Computed values

CsInO2 (space group R3m); r2SCAN; enthalpy of formation: -1.64 eV per atom